{"compound": "Ga2In2Au5", "space_group": "No. 12", "method": "r2SCAN", "remark": "elastically unstable", "density [g/cm³]": 11.7}
{"compound": "YScAl", "space_group": "Cmcm", "method": "r2SCAN", "remark": "metallic, and in good metals electrons carry most of the heat", "bulk over shear modulus": 1.56, "longitudinal sound speed [km/s]": 5.64, "transverse sound speed [km/s]": 3.32, "mean sound speed [km/s]": 3.68, "Debye temperature [K]": 379, "minimum lattice thermal conductivity [W/(m K)]": 0.82}
{"compound": "LaYPdCu", "space_group": "Amm2", "method": "r2SCAN", "wavelength (dip in reflectance) [nm]": 390, "reflectance (dip in reflectance) [%]": 39}
{"compound": "Ag3BO3", "space_group": "No. 167", "method": "r2SCAN", "electron density of states mass [m_e]": 0.59, "effective density of conduction states at 300 K [per cm³]": 1.1e+19, "distance to the next conduction band [eV]": 1.51, "hole mass [m_e]": 3.1, "hole density of states mass [m_e]": 8.9, "effective density of valence states at 300 K [per cm³]": 6.7e+20}